First-principles data

* CuCo2AuO4 (P-6m2): r2SCAN+U formation enthalpy -0.96 eV/atom
* ZnB4N4 (P-3m1): r2SCAN+rVV10 crystal density 2.98 g/cc, E_compound − E_competing phases 42 meV atom⁻¹, atomization energy per atom 6.33 eV/atom, D(E_F) 0.04 per eV per atom